According to DD-r²SCAN, a nearest-neighbor B_{C}–Mg_{Si} pair in 4H-SiC (P63mc) (C(k) and Si(k) sites, spin moment 2 μB in the +1 charge state and 1 μB in the 0 charge state, with the 0 state in a metastable geometry) (remark: one charge is never the lowest (negative U)) has a mass-weighted displacement ΔQ between the charge states (+1/0) of 1.02 amu^½ Å and a largest displacement of an atom between the charge states (+1/0) of 0.09 Å.

At the r2SCAN meta-GGA level, a nearest-neighbor S_{As}–v_{As} pair in GaAs (total magnetic moment 1 μB for q = +1 and 0 μB for q = 0) (remark: one charge is never the lowest (negative U)) shows a mass-weighted displacement ΔQ between the charge states (+1/0) of 9.95 amu^½ Å and a largest displacement of an atom between the charge states (+1/0) of 0.83 Å.